Simulation summary

Q: What does ωB97M-V/SMD//B3LYP-D4 with no outer waters give for aqueous [Ru(CH2N5)2(H2O)4] (octahedral, singlet, ligand bound by 2 ring N; ligand, in any protonation state: 5-aminotetrazolate)?
A: The lowest Wiberg bond order from Ru to the ligand's ring N is 0.47, the highest Wiberg bond order from Ru to the ligand's ring N is 0.50, the minimum ruthenium–water Wiberg bond index is 0.23 and the highest Wiberg bond index (WBI) between Ru and a coordinated water molecule is 0.30.

Q: What does rev-vdW-DF2//r²SCAN+rVV10 give for SiMe2(NMe2)2 adsorbed on bare InP(110) (coverage 0.68 per nm², intact) (remark: the same calculation in r2SCAN+rVV10 missed its lab check)?
A: The adsorption energy, negative when adsorption is favourable is -1.01 eV.

Task: estimate the DFT-HSE06 result for the point defect Se<sub>Si</sub> in zinc-blende Si<sub>0.5</sub>Ge<sub>0.5</sub> (an ordered alloy, charge +1, spin 1/2, about Td symmetry, nucleus: Se with 4 Ge at 2.59 to 2.60 Å, part of the defect, 2.59 Å from the atom with the most spin) (remark: the isotropic part lacks core polarization; in a test radical the isotropic part was over 25% off the all-electron value).
Answer: Fermi contact hyperfine parameter a of ⁷⁷Se 2095 MHz and ⁷⁷Se anisotropic HFCC A<sub>dip</sub> (A∥ = A<sub>iso</sub> + 2A_dip) 0.00 MHz

Task: estimate the rev-vdW-DF2 on r²SCAN+rVV10 geometries result for the reaction W-O + H2O → W-OH + H-O of one molecule with one W-O bond in WO<sub>3</sub> glass (at one 1.69 Å bond picked as typical, with the attacked W bonded to 5 O, and the leaving O to 1 W) (remark: barely checked against measurements; a learned potential made the glass; its cells are open ones, with large voids; probably about 0.2 eV too low, to judge by coupled cluster on molecules; the search is unsure in glasses with a metal; the attacked bond doesn't fully break).
Answer: energy of the transition state with respect to the separated reactants (free molecule and glass) 0.38 eV and activation energy relative to the molecule's lowest-energy state next to the bond 0.93 eV

Task: estimate the r²SCAN+rVV10//rev-vdW-DF2 result for the reaction TiI4* + SiCl3* → TiI3* + SiCl3I* on Si/Ti-terminated C54-TiSi2(131) (axes a < b < c) (remark: this method puts whole depositions too far uphill; an adsorbate has partly split).
Answer: reaction energy with each species adsorbed separately 0.78 eV

Q: What does DFT-r2SCAN give for a periodically ordered alloy containing 1 Sc_W per 16 W lattice sites in W [Im-3m] (neutral W15Sc cell of symmetry Pm-3m, in tension along [100], other stresses relaxed)?
A: The interatomic distance for the most elongated W–W neighbor pair under 0% tensile strain is 3.207 Å, the interatomic distance for the most elongated W–W neighbor pair under 1% tensile strain is 3.242 Å, the interatomic distance for the most elongated W–W neighbor pair under 2.5% tensile strain is 3.294 Å, the interatomic distance for the most elongated W–W neighbor pair under 5% tensile strain is 3.383 Å, the interatomic distance for the most elongated W–W neighbor pair under 7.5% tensile strain is 3.475 Å and the interatomic distance for the most elongated W–W neighbor pair under 10% tensile strain is 3.569 Å.

Q: What does PBEsol on r²SCAN+rVV10 geometries give for a missing O atom at the (010) 180° domain wall of ferroelectric orthorhombic HfO<sub>2</sub> (space group Pca2₁) (with the tetragonal pattern kept and the polar layers in register, at +1% biaxial strain across the polar axis, charge 0, defect at (0.25, 0.75, 0.25) of the non-polar parent's cell, 3-fold O site, one defect per 53 Å² of wall) (remark: not checked against measurements)?
A: The defect–wall interaction energy, with attraction counted as positive is 0.063 eV and the abs(ΔE) between the two domains is 0.001 eV.

Q: What does DD-r²SCAN give for the point defect Pb<sub>Al</sub> in sapphire (Al<sub>2</sub>O<sub>3</sub>) (net spin 1 μB at charge 0 and 0 μB at charge -1) (remark: such values missed their lab check)?
A: The vertical emission energy for radiative capture of an electron by the defect in charge state 0 is 3.33 eV, the vertical electron photoionization energy of the defect in charge state -1 is 6.13 eV, the classical (Franck-Condon) emission energy for radiative hole capture at charge -1 is 4.02 eV and the optical ionization energy (vertical) for hole detrapping from charge 0 is 6.82 eV.